Computed values

Calculations on a single Co interstitial in silicon-rich amorphous SiN:H with 13% H content (total charge -1, E_F halfway between the band edges, sample mean over cells with the metal at each cell's lowest-energy site) with r2SCAN+rVV10 on r2SCAN geometries (remark: not checked against measurements; the glass is a bond-switching model) yield a solution energy (against bulk Co) of 0.85 eV and a solution energy (against a free Co atom) of -4.04 eV. Calculations on an ordered alloy with Nb on 1 of 16 Mo sites in molybdenum (Mo) (Im-3m) (charge-neutral Mo15Nb cell with Pm-3m symmetry, uniaxial tensile loading along [100], all other stress components relaxed to zero) with r²SCAN yield a strain energy (at 15% tensile strain) of 298.9 meV/atom and a strain energy (at 17.5% tensile strain) of 365.7 meV/atom. With r2SCAN+rVV10//rev-vdW-DF2, we obtain for CH3CH2I on the methylcyclopentadienyl-modified Ru(0001) slab (initial MeCp surface density 1.9 per nm²) (simulation cell of 1.59 nm² in the surface plane) (remark: the same calculation in rev-vdW-DF2 missed its lab check on clean surfaces) an adsorption energy (negative if bound) of -1.37 eV. Calculations on zirconium diboride (ZrB2) (P6/mmm) (AlB2-type, uniaxial tension along [2-1-10], other stress components relaxed) with r²SCAN (remark: this method missed its lab check; in r2SCAN an instability sets in before the peak) yield an ideal tensile strength (first peak of the true stress) of 59.7 GPa and a ratio of the ideal strength to the Young's modulus of 0.110. With PBEsol on r2SCAN geometries, we obtain for Ga on Al's site in Al (Fm-3m) (remark: not checked against measurements) a solution energy (against bulk Ga) of 0.07 eV. With PBEsol on HSE06 geometries, we obtain for P on C's site next to P on Si's site in 4H-SiC (P63mc) (4H polytype, charge +1, spin 1/2, on the hexagonal site of C and the quasi-cubic site of Si, about Cs symmetry, nucleus: P with 3 C at 1.79 to 1.80 Å and 1 P at 2.20 Å, part of the defect and with the most spin) (remark: this charge is never the stable one) a net spin on the atom (in its Voronoi cell) of 0.214 electrons. Calculations on an N vacancy plus H close to the interface between Al2SiO5 and the (0001) face of GaN (depth 1.5 Å in the GaN, Ga-polar (0001) face against Al2SiO5, interface 1) with r²SCAN (remark: one site in one model; a metastable level in HSE06; the passivant doesn't stay bonded at the defect; includes a wider rearrangement of the stack; its depth differs with its charge; the same calculation in HSE06 missed its lab check) yield a transition level above valence band of GaN (+4/+3) of 2.02 eV and a transition level above valence band of GaN (+3/+2) of 0.39 eV. With r²SCAN, we obtain for the (111) ISF in zb-Cd0.75Hg0.25Te (random alloy) (segregation not included) an expansion normal to the fault of 0.019 Å. With LAK on r2SCAN geometries, we obtain for Ge (Fd-3m) substitutionally doped with 1.4×10²¹ cm⁻³ Be (3.12 at.%) (non-SOC calculation, ordered array of neutral impurities, host at its undoped r2SCAN lattice constants, conduction band edge defined at L) (remark: not checked against measurements) a number of free holes per dopant of 2. With HSE06-D3(BJ)//r2SCAN+rVV10, we obtain for the etch reaction ZnF2(s) + 2 NMe3(g) → ZnF2(NMe3)2(g) of ZnF2 bulk (P42/mnm) (remark: only r2SCAN+rVV10 has a lab check's verdict) an overall reaction energy per atom removed of 0.59 eV. With HSE06//r2SCAN+rVV10, we obtain for the removal of one surface atom as TiF4(g) on tetragonal SrTiO3(001) (TiO2 termination), clean at the outset, after O→F exchange of 7.4 O per nm² with 2 F per O removed (lateral cell area of 1.21 nm²) (remark: not checked against measurements; a rebuilt layer, which a real surface needn't reach; an upper bound; the slab may be too thin) a removal energy (at the easiest site found, with any ligands taken from the surface) of 4.30 eV. Calculations on a Ga atom (bonded to 4 O; to 5 O without the defect; 3.90 Å from the defect) at interstitial H (charge -1; as a hydroxyl; nearest metals Zn at 2.2 Å, Ga at 2.6 Å, Ga at 2.7 Å, Ga at 2.8 Å and Ga at 2.9 Å) in amorphous gallium zinc oxide with an atomic Ga:Zn ratio of 5:1 with r²SCAN (remark: such values missed their lab check; a learned potential made the glass; metals trap two of the electrons; includes a lasting rearrangement of the glass) yield a quadrupole coupling C_Q of ⁷¹Ga of 14.4 MHz and a field-gradient asymmetry η of 0.23. Calculations on O_i-W_In in bixbyite indium oxide (charge +3, C1 symmetry, local vibrational mode: the only one found about its light atoms, mainly a stretch of O-O) with r²SCAN yield a share of the mode's kinetic energy (on an O 1.46 Å from the defect's O) of 0.50, a share of the mode's kinetic energy (on the defect's O) of 0.48 and an angle of the motion from a ⟨110⟩ direction (for the defect's O) of 10 degrees. Calculations on an In atom (with a share of the trapped electrons; neighbours O at 2.12, 2.15, 2.21 and 2.23 Å; nearest metal In at 2.74 Å; 3.24 Å from the defect) at interstitial H (charge -1; as a hydroxyl; nearest metals Ga at 2.3 Å, Zn at 2.5 Å, Zn at 3.0 Å, In at 3.2 Å and Zn at 3.4 Å) in amorphous In-Ga-Zn-O (In:Ga:Zn = 1:3:2) with HSE06 on r2SCAN geometries (remark: such values missed their lab check, which had only other elements; a learned potential made the glass; metals trap two of the electrons, and in HSE06 such forms are almost never as stable as charge +1; the sign means little, as η is near 1) yield a quadrupole coupling C_Q of ¹¹⁵In of -121 MHz and a field-gradient asymmetry η of 0.90. Calculations on a Ga atom (bonded to 5 O; 3.07 Å from the defect) at interstitial H (charge -1; as a hydroxyl; nearest metals Ga at 2.5 Å, Ga at 2.5 Å, Ga at 2.7 Å, Ga at 2.9 Å and Ga at 3.1 Å) in glassy Ga2O3 with HSE06 on r2SCAN geometries (remark: such values missed their lab check; a learned potential made the glass; metals trap two of the electrons) yield a quadrupole coupling C_Q of ⁷¹Ga of 25.5 MHz. Calculations on GaP (P63mc) (wurtzite structure, in tension along [0001], other stresses relaxed) with r²SCAN yield a strain energy (at 15% tensile strain) of 197.3 meV/atom, a strain energy (at 16.2% tensile strain) of 222.5 meV/atom and a strain energy (at 17.5% tensile strain) of 247.2 meV/atom. Calculations on C substituting for Si at the coincidence interface of Si-terminated NiSi2(111) with Si-terminated 3C-SiC(111) (one solute atom per 1.13 nm², matched at 9:13 surface cells, rotated by 13.9°, SiC strained by 2.9% and 2.9%) with PBEsol (remark: the same calculation in r2SCAN missed its lab check; an idealized interface, with no sites tried inside the SiC; the conductor would break within itself first) yield a Rice-Wang change in the work of separation per solute atom (negative if embrittling) (solute on the NiSi2 fracture surface) of 1.33 eV. With rev-vdW-DF2, we obtain for SnS2 (P-3m1) (1T polytype, in tension along [0001], other stresses relaxed) a true tensile stress (at 12.5% tensile strain) of 1.34 GPa, a true tensile stress (at 15% tensile strain) of 1.31 GPa and a true tensile stress (at 17.5% tensile strain) of 1.28 GPa. With HSE06, we obtain for an O vacancy with 2 N in place of 2 O beside it near the interface of amorphous La2O3 on amorphous SiO2 (0.5 Å into the amorphous La2O3 from interface 1) (remark: one site in one model; a metastable level; this method missed its lab check) a transition level above valence band of amorphous La2O3 (+1/0) of 0.90 eV. Calculations on near-interface Cu_Ga in an a-SiO2/a-InGaZnO4 stack (d_int = 2.8 Å (in a-InGaZnO4, from interface #1)) with HISS (remark: one site in one model; the glass itself may hold the carrier; involves a charge at which the stack's own anions bond to each other) yield a transition level above valence band of amorphous InGaZnO4 (+2/+1) of 0.62 eV. With TASK, we obtain for N on O's site with added H near the interface of amorphous HfO2 on amorphous In3GaZn2O8 (0.5 Å into the amorphous In3GaZn2O8 from interface 1) (remark: one site in one model; a metastable level in HSE06; the glass itself may hold the carrier; the passivant doesn't stay bonded at the defect; includes a wider rearrangement of the stack; the same calculation in HSE06 missed its lab check) a transition level above valence band of amorphous In3GaZn2O8 (+6/+5) of 0.96 eV, a transition level above valence band of amorphous In3GaZn2O8 (+3/+2) of 0.49 eV and a transition level above valence band of amorphous In3GaZn2O8 (+2/+1) of 0.03 eV. Calculations on the aqueous cleavage of the Sc-O bond of Sc(OH)F(H2O)-OSc(OH)2(H2O) (a cluster model of Sc2O3) by HCl (3 further explicit waters, etchant at 1 mol/L, its parts already together, a path on which the metal first binds the new group) with ωB97M-V/SMD//B3LYP-D4 (remark: this method missed its lab check; the change with temperature is unreliable; the metal has fewer neighbors than in many solids, so may react far more easily than its film; the metal may hold too few waters; ωB97M-V's barriers on metals are below measured ones; forms with a further bridge, which can be much lower, were left out) yield a Gibbs energy barrier at 80 °C (largest rise from the reactants or any minimum reached first) of 57.7 kJ/mol and a log10 of the Eyring rate per bond in s⁻¹ (80 °C, 1 mol/L of preassociated etchant) of 4.3. With PBEsol, we obtain for the step along [010] on the (100) surface of cobalt (Co) (Fm-3m) (non-reconstructed (301) vicinal slab, 1 ML step height, 5.2 Å terrace width) (remark: the same calculation in r2SCAN+rVV10 missed its lab check) a step formation energy per period of 399 meV and a step formation energy per length of 115.3 meV/Å. Calculations on Sr_Hf-Si_Hf in ordered Hf0.5Zr0.5O2 (Pc) (polar orthorhombic phase, Hf and Zr in alternate (001) planes, charge -2, C1 symmetry, atom: the defect's Si, with 4 O as neighbours) with r²SCAN yield a single-atom (Einstein) wavenumber (stiffest axis, with all other atoms held) of 626 cm-1, a single-atom (Einstein) wavenumber (middle axis, with all other atoms held) of 576 cm-1 and a single-atom (Einstein) wavenumber (softest axis, with all other atoms held) of 531 cm-1.